Simulation summary

crystal, symmetry, case, method, result
Sr3Sn2O7, Cmc21, -, "AMSET without the carriers' screening of phonons (r²SCAN's bands fitted to HSE06's, with spin-orbit coupling)", mobility of holes at 900 K by AMSET 0.0 cm²/(V s); peak power factor with holes at 900 K by AMSET 0.9 μW/(cm K²); Seebeck coefficient with 10¹⁹ holes per cm³ at 900 K by AMSET 643 μV/K; peak figure of merit with holes at 900 K for an assumed lattice 0.08; mobility of holes at 900 K by AMSET along the second-best axis 0.0 cm²/(V s); rate at which polar phonons scatter holes in the pure crystal at 900 K 1438.5 per ps
Hg2WO4, "C2/c, no. 15", "temperature: 900, carriers: holes, doping: 19", "AMSET, without screening, in r²SCAN+U with spin-orbit coupling", mobility of holes at 900 K by AMSET 2 cm²/(V s); Seebeck coefficient with 10¹⁹ holes per cm³ at 900 K by AMSET 486 μV/K; peak power factor with holes at 900 K by AMSET 3.1 μW/(cm K²)
Mg2ZnBN3, "P63/mmc, no. 194", -, "AMSET without the carriers' screening of phonons (r²SCAN's bands fitted to HSE06's, with spin-orbit coupling)", mobility of holes at 900 K by AMSET 5 cm²/(V s); peak power factor with holes at 900 K by AMSET 8.8 μW/(cm K²); Seebeck coefficient with 10¹⁹ holes per cm³ at 900 K by AMSET 484 μV/K; peak figure of merit with holes at 900 K for an assumed lattice 0.56; mobility of holes at 900 K by AMSET along the second-best axis 8 cm²/(V s); rate at which polar phonons scatter holes in the pure crystal at 900 K 380.9 per ps
BeGeAsP, "Cc, no. 9", -, "AMSET without the carriers' screening of phonons (r²SCAN's bands fitted to HSE06's, with spin-orbit coupling)", mobility of holes at 900 K by AMSET 113 cm²/(V s); Seebeck coefficient with 10¹⁹ holes per cm³ at 900 K by AMSET 437 μV/K; mobility of holes at 900 K by AMSET along the second-best axis 103 cm²/(V s); rate at which polar phonons scatter holes in the pure crystal at 900 K 30.9 per ps; share of polar phonons in the pure crystal's scattering of holes at 900 K 84 %; conductivity with 10¹⁹ holes per cm³ at 900 K by AMSET 114 S/cm
chalcopyrite MgSnAs2, I-42d, -, "AMSET without the carriers' screening of phonons (r²SCAN's bands fitted to HSE06's, with spin-orbit coupling)", mobility of holes at 900 K by AMSET 24 cm²/(V s); peak power factor with holes at 900 K by AMSET 29.3 μW/(cm K²); Seebeck coefficient with 10¹⁹ holes per cm³ at 900 K by AMSET 462 μV/K; peak figure of merit with holes at 900 K for an assumed lattice 1.27; mobility of holes at 900 K by AMSET along the second-best axis 24 cm²/(V s); rate at which polar phonons scatter holes in the pure crystal at 900 K 91.5 per ps
Cu2ZnSiSe3S, Cm, -, "AMSET without the carriers' screening of phonons (r²SCAN's bands fitted to HSE06's, with spin-orbit coupling)", mobility of holes at 900 K by AMSET 13 cm²/(V s); peak power factor with holes at 900 K by AMSET 27.1 μW/(cm K²); Seebeck coefficient with 10¹⁹ holes per cm³ at 900 K by AMSET 505 μV/K; peak figure of merit with holes at 900 K for an assumed lattice 1.07; mobility of holes at 900 K by AMSET along the second-best axis 10 cm²/(V s); rate at which polar phonons scatter holes in the pure crystal at 900 K 149.6 per ps
Mg2ZnTe3, "Cc, no. 9", -, "AMSET without the carriers' screening of phonons (r²SCAN's bands fitted to HSE06's, with spin-orbit coupling)", mobility of holes at 900 K by AMSET 8 cm²/(V s); peak power factor with holes at 900 K by AMSET 10.4 μW/(cm K²); Seebeck coefficient with 10¹⁹ holes per cm³ at 900 K by AMSET 468 μV/K; peak figure of merit with holes at 900 K for an assumed lattice 0.67; mobility of holes at 900 K by AMSET along the second-best axis 8 cm²/(V s); rate at which polar phonons scatter holes in the pure crystal at 900 K 237.0 per ps
cotunnite-type SrH2, "Pnma, no. 62", -, "AMSET without the carriers' screening of phonons (r²SCAN's bands fitted to HSE06's, with spin-orbit coupling)", mobility of holes at 900 K by AMSET 2 cm²/(V s); peak power factor with holes at 900 K by AMSET 4.0 μW/(cm K²); Seebeck coefficient with 10¹⁹ holes per cm³ at 900 K by AMSET 514 μV/K; peak figure of merit with holes at 900 K for an assumed lattice 0.30; mobility of holes at 900 K by AMSET along the second-best axis 1 cm²/(V s); rate at which polar phonons scatter holes in the pure crystal at 900 K 404.7 per ps
scheelite-type HfGeO4, -, -, "AMSET without the carriers' screening of phonons (r²SCAN's bands fitted to HSE06's, with spin-orbit coupling)", mobility of holes at 900 K by AMSET 1 cm²/(V s); peak power factor with holes at 900 K by AMSET 4.8 μW/(cm K²); Seebeck coefficient with 10¹⁹ holes per cm³ at 900 K by AMSET 650 μV/K; peak figure of merit with holes at 900 K for an assumed lattice 0.41; mobility of holes at 900 K by AMSET along the second-best axis 1 cm²/(V s); rate at which polar phonons scatter holes in the pure crystal at 900 K 720.2 per ps
La3Au3Sb4, "I-43d, no. 220", "temperature: 900, carriers: holes, doping: 19", "AMSET, without screening, in r²SCAN with spin-orbit coupling", mobility of holes at 900 K by AMSET 15 cm²/(V s); Seebeck coefficient with 10¹⁹ holes per cm³ at 900 K by AMSET 417 μV/K; peak power factor with holes at 900 K by AMSET 38.4 μW/(cm K²)
PbZrO3, "R-3, no. 148", -, "AMSET without the carriers' screening of phonons (r²SCAN's bands fitted to HSE06's, with spin-orbit coupling)", mobility of holes at 900 K by AMSET 3 cm²/(V s); peak power factor with holes at 900 K by AMSET 2.7 μW/(cm K²); Seebeck coefficient with 10¹⁹ holes per cm³ at 900 K by AMSET 408 μV/K; peak figure of merit with holes at 900 K for an assumed lattice 0.21; mobility of holes at 900 K by AMSET along the second-best axis 4 cm²/(V s); rate at which polar phonons scatter holes in the pure crystal at 900 K 542.2 per ps
Ag2ZnIn2S5, "Cm, no. 8", -, "AMSET without the carriers' screening of phonons (r²SCAN's bands fitted to HSE06's, with spin-orbit coupling)", mobility of holes at 900 K by AMSET 5 cm²/(V s); peak power factor with holes at 900 K by AMSET 4.1 μW/(cm K²); Seebeck coefficient with 10¹⁹ holes per cm³ at 900 K by AMSET 438 μV/K; peak figure of merit with holes at 900 K for an assumed lattice 0.32; mobility of holes at 900 K by AMSET along the second-best axis 2 cm²/(V s); rate at which polar phonons scatter holes in the pure crystal at 900 K 338.5 per ps
PbGeO3, R-3, -, "AMSET without the carriers' screening of phonons (r²SCAN's bands fitted to HSE06's, with spin-orbit coupling)", mobility of holes at 900 K by AMSET 4 cm²/(V s); peak power factor with holes at 900 K by AMSET 5.7 μW/(cm K²); Seebeck coefficient with 10¹⁹ holes per cm³ at 900 K by AMSET 405 μV/K; peak figure of merit with holes at 900 K for an assumed lattice 0.29; mobility of holes at 900 K by AMSET along the second-best axis 4 cm²/(V s); rate at which polar phonons scatter holes in the pure crystal at 900 K 448.9 per ps
ordered Cd0.5Zn0.5Te, "I-42d, no. 122", -, "AMSET without the carriers' screening of phonons (r²SCAN's bands fitted to HSE06's, with spin-orbit coupling)", mobility of holes at 900 K by AMSET 18 cm²/(V s); peak power factor with holes at 900 K by AMSET 15.6 μW/(cm K²); Seebeck coefficient with 10¹⁹ holes per cm³ at 900 K by AMSET 426 μV/K; peak figure of merit with holes at 900 K for an assumed lattice 0.83; mobility of holes at 900 K by AMSET along the second-best axis 17 cm²/(V s); rate at which polar phonons scatter holes in the pure crystal at 900 K 157.9 per ps